Calculated properties

10 µm of 3C-SiC, doped to 1e16 cm⁻³ | VASP (PBE) (remark: an upper limit) | log10(J_tunnel) at V_BR: -20 A/cm²
WS2, doped with 10^20.38 cm⁻³ Nb, grown at 1100 °C with anion share 0.75 | HSE06 defect energies with mass action (remark: in holes, at the solubility limit) | log10 doping limit (cm⁻³): 20.63
Na2HfF6 in C2/c, no. 15 | DFT-r2SCAN | heat of formation: -3.63 eV per atom
ZnAl8As9 in I-4m2, no. 119 | DFT-r2SCAN | heat of formation: -0.54 eV per atom
Si: silicon with 2 Al and 1 P added, and 4 Si removed, in charge state −2, structure 3bbe54 | Our DFT code (PBEsol) | total energy change from the initial state: -0.31 eV
K2H2TeO5 in P-1, no. 2 | DFT-r2SCAN | hole self-trapping energy: 1.29 eV | single-particle level of the hole polaron measured from the VBM: 3.03 eV
AgCuI2 in P3m1, (11-20) surface | r2SCAN+rVV10 | ionisation energy IE at the slab's level of DFT: 5.06 eV | electron affinity calculated with the slab's functional: 3.78 eV
Tb5Al4C6H2 in R3m, no. 160 | DFT-r2SCAN | theoretical density: 6.98 g cm⁻³ | energy relative to competing phases: 10 meV atom⁻¹ | total DOS at the Fermi energy: 0.19 per eV per atom
LaRh3Ge(111) surface in P4mm, no. 99 | learned potential, on a structure that it relaxed and DFT didn't | ΔE_ads of C* (MLFF energy, MLFF-optimised geometry): 1.34 eV
CeMgSn in Pnma, no. 62 | DFT-r2SCAN | volume per atom: 27.7 Å³ per atom
Rb2HfTeO6 in Fm-3m | mBJ | computed minimum direct gap minus fundamental gap with the modified Becke–Johnson potential: 0.03 eV
Ru(10-11) surface | DFT-PBE | surface energy per unit area: 2.93 J m⁻²